DFT results

Formula & Space group & System & Functional & Result \\
\hline
Li3DyPd8Sn4 & P4/mmm & - & RPBE & CO adsorption energy (RPBE) -0.88 eV \\
Zr2BeSi & P21/m & - & r2SCAN & cell volume per atom 17.0 Å^3/atom \\
AlNiTb & P$\bar{6}$2m & - & r2SCAN & bulk modulus B 98 GPa \\
BaSCNCl & P2$_{1}$/m & - & HSE06 & theoretical min. direct gap 5.38 eV \\
Co$_{7}$Mn & Fm$\bar{3}$m & - & r2SCAN & highest magnetic moment on any atom 3.31 Bohr magnetons; magnetization 2.07 T; magnitude of the spin polarisation P at the Fermi energy 57 %; E(lowest non-FM order) − E(FM) 123 meV per magnetic atom \\
Zn2Ge3O8 & P4332 & Ga on Ge's site & the study of a defect (r2SCAN, against HSE06's band edges, with one trapped carrier's self-interaction removed) & mid-gap defect formation energy in the most favourable chemical-potential limit 1.17 eV \\
dolomite-type BaSnB$_{2}$O$_{6}$ & - & - & derived from a search for surface states (r2SCAN) & surface band gap as a percentage of the bulk gap at the semi-local level 75 % \\
Zn$_{2}$TeSe & P$\bar{4}$m2 & (100) face & r2SCAN+rVV10 & surface energy γ 0.47 J m-2 \\
In$_{2}$TeSe$_{2}$ & I4$_{1}$md & - & HSE06 & theoretical min. direct gap 2.19 eV; theoretical E$_{g}$ (with SOC) 2.02 eV \\
Cu$_{12}$PdO$_{16}$P$_{3}$ & Cm & - & HSE06 & theoretical band gap 0.00 eV \\
VTiN & P4/nmm & - & r2SCAN & density 5.69 g/cm^3; decomposition energy ΔE$_{d}$ (compound minus competing phases) -17 meV atom⁻¹; cohesive energy per atom 6.06 eV per atom; N(E$_{F}$) 0.43 per eV per atom \\
Ti$_{3}$CdN$_{2}$ & P6$_{3}$/mmc & face: (0 0 1) & r2SCAN & Wulff-averaged surface energy 1.77 J m-2; Wulff area fraction of the main facet family 43 %; equilibrium crystal shape (ECS) flatness 1; elongation of the equilibrium crystal shape 1.01; sphericity of the equilibrium crystal shape 0.90; nanoparticle formation energy (size 5 nm) -1.198 eV per atom \\